{"formula": "Magnéli phase V5O9", "sg": "P-1", "xc": "vdW-DF-cx", "net magnetic moment μ [μ_B/atom]": 0.5}